At the TPSS level, lithium scandium sulfide (LiScS2) (No. 141) (remark: doubtful: it includes the strain energy of another functional's geometry) shows a formation energy of -1.85 eV/atom. At the LDA level, Cs2Mg2Au2SeS3 (No. 8) (remark: doubtful: it includes the strain energy of another functional's geometry) shows a formation energy of -1.07 eV/atom. According to r2SCAN, TiPdNiSn intermetallic (No. 216) has a formation energy of -0.48 eV/atom. According to MACE-MPA-0 (machine-learned potential), strontium aluminum gold sulfide (SrAlAuS3) (No. 63) has a formation energy of -0.98 eV/atom.